| crystal | symmetry | functional | remark | result |
|---|---|---|---|---|
| hexagonal Ga₃Mg₆Sr₂ | P-62m, #189 | DFT (r2SCAN) | metallic, and in good metals electrons carry most of the heat | K/μ 1.92; vl 4.50 km/s; sound velocity vT (shear mode) 2.50 km/s; average elastic wave velocity vm 2.78 km/s; ΘD 280 K; κL,min 0.60 W m⁻¹ K⁻¹ |
| orthorhombic Ir₃Ru₅ | Pmm2, #25 | DFT (r2SCAN) | - | lightness (L*) 86; CIELAB a* -1; CIE 1976 b* coordinate -2; CIELAB chroma 2 |
| monoclinic AuCuLa₂Pt | P2₁/m, #11 | DFT (r2SCAN) | - | DOS(EF) 0.64 per eV per atom |
| orthorhombic CdCeCsSe₃ | Cmcm, #63 | r²SCAN+rVV10 | - | E_f -1.6 eV/atom |
| monoclinic CmTiO₄ | P2/c, #13 | DFT (r2SCAN) | - | DOS(EF) 0.34 per eV per atom |
| monoclinic AlBa₂H₇ | C2/c, #15 | DFT (r2SCAN) | - | average Bader charge of Ba 1.47 e; average Bader charge of Al 2.34 e; average Bader charge of H -0.75 e |
| monoclinic PuS₆Sc₂Tl₃ | C2/m, #12 | DFT (r2SCAN) | - | magnetization M 0.0 μB/atom |
| TlLa(SeO3)2 | C2/c | r²SCAN shifted to the HSE06 gap | - | long-wavelength refractive index 1.92; high-frequency dielectric constant ε∞ 3.69; refractive index n (λ = 589 nm) 1.96; optical birefringence (λ → ∞) 0.122; optical birefringence at 589 nm 0.132; νd 31 |